{"compound": "initially bare Ge(100), with buckled dimers (p(2×2)), then modified (added Br: 12.5 per nm²)", "system": "recoil ejection of GeBr2 from the surface, kick along the outward normal to the group GeBr2 as a whole, which has 2 Ge-Ge bonds to the surface and whose Ge lies 1.57 Å below the highest atom, 1.28 nm² cell at 0 K, one trajectory after a recoil of 3.29 eV", "method": "r2SCAN molecular dynamics", "pull-back force on GeBr₂ at 410.79 fs [eV/Å]": 0.12, "pull-back force on GeBr₂ at 500.79 fs [eV/Å]": 0.01, "pull-back force on GeBr₂ at 590.79 fs [eV/Å]": 0.05, "pull-back force on GeBr₂ at 686.79 fs [eV/Å]": 0.07}